formula & symmetry & system & theory & calculated smallest valence-to-conduction band gap at the same k-point [eV] & experiment \\
\hline
HAlO2 & Pa-3 & +2.4% uniaxial strain along [001] & HSE06@PBE & 7.171 & - \\
AlOCl & Pmmn & - & GW (G0W0 from PBE) & 8.731 & - \\
Ga2PAs & P3m1 & - & GW (G0W0 from LDA) & 1.403 & GaP0.5As0.5 (alloy, F-43m): smallest direct gap 2.04 eV (polycrystal, 1e+17 carriers per cm³, 300 K, electroreflectance) \\
Ge3SiO8 & Cmmm & +2% biaxial strain in the (001) plane & DFT-PBEsol & 2.035 & - \\
antifluorite Rb2O & - & - & PBE0 & 4.393 & - \\
ZrTiCaSrO6 & F-43m & on the lattice of SrCaHfZrO6 & DFT-PBEsol & 2.251 & - \\
Zr2As3PS12 & Pm & +2.25% shear strain between [001] and [010] & r²SCAN+D3(BJ) & 1.660 & - \\
In8Te2Se3S3 & P3m1 & - & PBE+D3(BJ) & 0.243 & - \\
Zn2Cd3MgS6 & P3m1 & +1% biaxial strain in the (0001) plane & DFT-PBE & 1.441 & - \\
Sn3TiS4Se4 & P3m1 & - & GLLB-SC & 0.872 & - \\
K5Sr2Bi3 & I4/mmm & - & r²SCAN+rVV10 & 0.386 & - \\
WPtS4 & C2/m & at 3 GPa & r²SCAN+D3(BJ) & 0.632 & - \\